Compound, Symmetry, Theory, Overall single-axis fraction of the VBM spin texture (r2SCAN) [%], r2SCAN spin splitting at the conduction band minimum [meV], r2SCAN k-linear spin-splitting coefficient at the CBM [eV Å], Rashba contribution to the spin texture at the conduction band edge (r2SCAN) [%], Fraction of the CBM spin texture along a single axis (r2SCAN) [%], Overall single-axis fraction of the CBM spin texture (r2SCAN) [%]
As4 Hg1 Si2 Zn1, I-4, r2SCAN with spin-orbit coupling, 50, 0.000, 0.07, 0.00, 50, 50